DFT results

We ran PBE+U on MnFe2Ga3O9 (Cmcm) and found that its cell volume per atom is 10.9 Å^3/atom.